HSE06 hybrid DFT gives rhombohedral RbNiAsO4 (space group R-3) a net magnetic moment of 0.00 μB per atom.
r2SCAN meta-GGA gives a tetragonal TaMnPt2(101) slab (space group I4/mmm) a surface energy of 2.27 J/m².
HSE06 hybrid DFT predicts that β-niobium oxynitride has a formation energy of -1.84 eV per atom.
HSEsol gives monoclinic K16TlBi7Cl40 (space group Cm) a calculated band gap of 2.96 eV.
r2SCAN+rVV10, against HSE06's band edges gives arsenic at the selenium position in monoclinic Ag2CdSiSe3S (space group Cm) a defect's deepest level, from the nearer band edge of 0.61 eV, a defect's donor level, below the conduction-band bottom of 1.29 eV and a dopant acceptor level above the valence-band top of 0.91 eV.
r2SCAN meta-GGA predicts that orthorhombic V2BN (space group Cmcm) has a formation energy of -1.09 eV per atom.
r2SCAN meta-GGA gives BeHf6N4 (space group Cmcm) a surface energy of the lowest termination of the easiest face of 2.33 J/m².
r2SCAN meta-GGA predicts that an orthorhombic NaLuTi2O6(001) slab (space group Pmn21) has a surface energy of 1.25 J/m².